DFT results

Ir(111) surface with a 1/4 ML (2×2) oxygen overlayer in fcc hollow sites, surface Ir atom (bonded to 9 Ir, and to Cl of the adsorbate; 1.2 Å below the adsorbate-free surface's top heavy atom) beside intact adsorbed Si2Cl6, at a coverage of 0.98/nm²
functional: r2SCAN ΔSCF on r2SCAN+rVV10 geometries
remark: its lab check passed, but had no case like this; at best metastable, as a reacted form is lower
core-level Ir 4f7/2 binding energy (from the Fermi level, calibrated to one measured line): 60.21 eV
core-level Ir 4f7/2 binding-energy shift (relative to the substrate's own line): -0.60 eV
initial-state part of the Ir 4f7/2 shift (relative to the substrate's own line): -0.58 eV
final-state (screening) part of the Ir 4f7/2 shift (relative to the substrate's own line): -0.02 eV